We ran DFT-r2SCAN on PtW₃ in No. 11 and found that its reflectance at a wavelength of 58.4 nm from time-dependent density functional theory is 39.2 %, its reflectance at a wavelength of 30.4 nm from time-dependent density functional theory is 0.90 %, its TDDFT absorption depth at 58.4 nm is 4.7 nm and its TDDFT absorption depth at 30.4 nm is 12.9 nm.
We ran DFT (LDA) on Cs2NaLaI6 in Fm-3m and found that its reflectance at a wavelength of 58.4 nm from time-dependent density functional theory is 4.3 %, its reflectance at a wavelength of 30.4 nm from time-dependent density functional theory is 0.10 %, its TDDFT absorption depth at 58.4 nm is 15.1 nm, its TDDFT absorption depth at 30.4 nm is 168.4 nm and its ratio of the absorption depth at 30.4 nm to that at 58.4 nm is 11.1.
We ran DFT (LDA) on hexagonal OsB and found that its reflectance at a wavelength of 58.4 nm from time-dependent density functional theory is 43.2 %, its reflectance at a wavelength of 30.4 nm from time-dependent density functional theory is 1.97 %, its TDDFT absorption depth at 58.4 nm is 4.3 nm and its TDDFT absorption depth at 30.4 nm is 22.0 nm.
When AlTa₄C₅ in No. 87 is calculated with DFT (LDA), the reflectance at a wavelength of 58.4 nm from time-dependent density functional theory is 30.7 %, the reflectance at a wavelength of 30.4 nm from time-dependent density functional theory is 2.96 %, the TDDFT absorption depth at 58.4 nm is 7.4 nm and the TDDFT absorption depth at 30.4 nm is 7.0 nm.
We ran DFT (LDA) on UIr2B2C in I4/mmm and found that its reflectance at a wavelength of 58.4 nm from time-dependent density functional theory is 19.5 %, its reflectance at a wavelength of 30.4 nm from time-dependent density functional theory is 2.38 %, its TDDFT absorption depth at 58.4 nm is 5.9 nm and its TDDFT absorption depth at 30.4 nm is 16.1 nm.
When Si₃N₄ in No. 62 is calculated with DFT-r2SCAN, the reflectance at a wavelength of 58.4 nm from time-dependent density functional theory is 31.8 %, the reflectance at a wavelength of 30.4 nm from time-dependent density functional theory is 0.97 %, the TDDFT absorption depth at 58.4 nm is 6.4 nm and the TDDFT absorption depth at 30.4 nm is 28.1 nm.
We ran DFT-r2SCAN on Li2Mo3Ir15 in C2/m and found that its reflectance at a wavelength of 58.4 nm from time-dependent density functional theory is 31.3 %, its reflectance at a wavelength of 30.4 nm from time-dependent density functional theory is 2.36 %, its TDDFT absorption depth at 58.4 nm is 3.9 nm and its TDDFT absorption depth at 30.4 nm is 10.6 nm.
When AlTc₃MoB₄ in No. 25 is calculated with DFT (LDA), the reflectance at a wavelength of 58.4 nm from time-dependent density functional theory is 32.6 %, the reflectance at a wavelength of 30.4 nm from time-dependent density functional theory is 0.91 %, the TDDFT absorption depth at 58.4 nm is 6.1 nm and the TDDFT absorption depth at 30.4 nm is 13.4 nm.
We ran DFT-r2SCAN on Re₂Si in No. 62 and found that its reflectance at a wavelength of 58.4 nm from time-dependent density functional theory is 46.1 %, its reflectance at a wavelength of 30.4 nm from time-dependent density functional theory is 0.35 %, its TDDFT absorption depth at 58.4 nm is 5.6 nm and its TDDFT absorption depth at 30.4 nm is 46.1 nm.
When Li4PCl in I41/a is calculated with DFT (LDA), the reflectance at a wavelength of 58.4 nm from time-dependent density functional theory is 2.1 %, the reflectance at a wavelength of 30.4 nm from time-dependent density functional theory is 0.06 %, the TDDFT absorption depth at 58.4 nm is 32.6 nm, the TDDFT absorption depth at 30.4 nm is 651.8 nm and the ratio of the absorption depth at 30.4 nm to that at 58.4 nm is 20.0.
We ran DFT-r2SCAN on Mo9Al2Si in P42/mmc and found that its reflectance at a wavelength of 58.4 nm from time-dependent density functional theory is 27.5 %, its reflectance at a wavelength of 30.4 nm from time-dependent density functional theory is 3.31 %, its TDDFT absorption depth at 58.4 nm is 8.6 nm and its TDDFT absorption depth at 30.4 nm is 6.4 nm.
We ran DFT-r2SCAN on Nb3B3C in Cmcm and found that its reflectance at a wavelength of 58.4 nm from time-dependent density functional theory is 34.2 %, its reflectance at a wavelength of 30.4 nm from time-dependent density functional theory is 3.17 %, its TDDFT absorption depth at 58.4 nm is 7.2 nm and its TDDFT absorption depth at 30.4 nm is 7.2 nm.
When Be₃PtIr₅ in No. 107 is calculated with DFT-r2SCAN, the reflectance at a wavelength of 58.4 nm from time-dependent density functional theory is 29.5 %, the reflectance at a wavelength of 30.4 nm from time-dependent density functional theory is 2.16 %, the TDDFT absorption depth at 58.4 nm is 4.5 nm and the TDDFT absorption depth at 30.4 nm is 14.3 nm.
We ran DFT (LDA) on Mo₁₁V in No. 71 and found that its reflectance at a wavelength of 58.4 nm from time-dependent density functional theory is 33.2 %, its reflectance at a wavelength of 30.4 nm from time-dependent density functional theory is 6.54 %, its TDDFT absorption depth at 58.4 nm is 6.1 nm and its TDDFT absorption depth at 30.4 nm is 4.6 nm.
We ran DFT (LDA) on AlNaCs₂Cl₆ in No. 225 and found that its reflectance at a wavelength of 58.4 nm from time-dependent density functional theory is 11.0 %, its reflectance at a wavelength of 30.4 nm from time-dependent density functional theory is 0.34 %, its TDDFT absorption depth at 58.4 nm is 11.4 nm, its TDDFT absorption depth at 30.4 nm is 117.1 nm and its ratio of the absorption depth at 30.4 nm to that at 58.4 nm is 10.2.
We ran DFT (LDA) on BiRa₄S₅ in No. 87 and found that its reflectance at a wavelength of 58.4 nm from time-dependent density functional theory is 12.0 %, its reflectance at a wavelength of 30.4 nm from time-dependent density functional theory is 0.17 %, its TDDFT absorption depth at 58.4 nm is 9.1 nm, its TDDFT absorption depth at 30.4 nm is 94.2 nm and its ratio of the absorption depth at 30.4 nm to that at 58.4 nm is 10.3.